r²SCAN gives monoclinic KInSiGeO6 [C2] a mean Ge–neighbor distance (4 nearest neighbors) of 1.754 angstrom and a mean Si–neighbor distance (4 nearest neighbors) of 1.641 angstrom.
r²SCAN predicts that monoclinic SnSi2Ge2O9 [C2] has a mean Ge–neighbor distance (4 nearest neighbors) of 1.810 angstrom and a mean Si–neighbor distance (4 nearest neighbors) of 1.633 angstrom.